Compound  Space group  Case  Functional  Remark  Result
the reaction Rh(CH3C(O)CHC(CH2)O)(acac)2* → Rh(acac)2* + CH3C(O)CHC(CH2)O* on Rh(111) precovered with 23.5 B per nm²  -  1.57 nm² cell, acac: acetylacetonate  r2SCAN+rVV10//rev-vdW-DF2  this method puts whole depositions too far uphill; the surface itself rearranges; the layer rearranges into a lower form than its reference; the layer rearranges into a higher form than its reference, and a lower one may exist; the layer has a lower arrangement that the search missed; the search may have missed a lower arrangement of the layer; the slab's lower magnetic state isn't used  reaction energy at infinite separation of the adsorbed species -3.05 eV
β-gallium(III) oxide  -  Os replacing Ga (Os_Ga), on Ga bonded to 6 O at 2.00 Å on average, magnetization 2 μB per cell at charge +1 and 1 μB per cell at charge 0  DFT-r2SCAN  the host also self-traps holes; such values missed their lab check  FWHM at 0 K of the luminescence from hole capture by a centre of charge 0 0.51 eV
ZnInGaO4  R3m  Mn on In's site, ordered model, charge +1, 3 unpaired electrons  DFT-HSE06  its small supercell probably lowers the symmetry  on-site force constant of Mn along the softest direction 20.2 eV/Å²; on-site force constant of Mn along the intermediate principal axis 24.5 eV/Å²; Mn self-force constant along the stiffest principal axis 24.6 eV/Å²
gas-phase ligand exchange Ir(Me-amd)(CO)2 + SiH2Cl2 → IrCl(CO)2 + SiH2ClN(C(CH3)(NCH3))(CH3)  -  Me-amd: N,N'-dimethylacetamidinate  ωB97M-V//ωB97X-D3(BJ)  not checked against measurements; the saddle lies below the separated products  enthalpy barrier at 298 K with respect to the free reactants on the singlet potential energy surface 34.5 kJ/mol